{"formula": "pristine p(2×2)-reconstructed Ge(100) with buckled dimers", "case": "surface Ge atom (bonded to 3 Ge, and to N of the adsorbate; 0.5 Å below the adsorbate-free surface's top heavy atom; one of 3 alike) beside the adsorbed product of the step Sn(NMe2)4 → Sn(NMe2)3* + NMe2*, surface coverage 0.78 nm⁻²", "xc": "PBEsol ΔSCF on r2SCAN+rVV10 geometries", "remark": "its lab check passed, but had no case like this; a 3p hole stands in for the 3d one; the product may have lower forms", "binding energy E_b of the germanium 3d5/2 level with respect to the vacuum level of the surface without adsorbates (calibrated to one measured line) [eV]": 34.13, "Ge 3d5/2 relative binding energy (substrate line set to zero) [eV]": 0.30}